Simulation summary

InSb (F-43m) with Bi replacing 6.25% of the Sb atoms (9.0×10²⁰ cm⁻³), neutral dopant repeated periodically, cell clamped at the dopant-free r2SCAN+rVV10 lattice, SO coupling ignored by TASK on r2SCAN geometries (remark: the same calculation in HSE06 missed its lab check) => calculated change in the band gap on doping (between the host-like band edges) -0.092 eV